Computed values

| compound | space group | method | remark | energy of mixing ΔE_mix (reference states: Ga4AlP4Sb and Ga4AlN4Sb, both in space group Imm2) [meV per atom] |
|---|---|---|---|---|
| Ga4AlP3NSb | #8 | GGA-PBEsol | doubtful: the cell and its end members may not have kept one structure | 44.64 |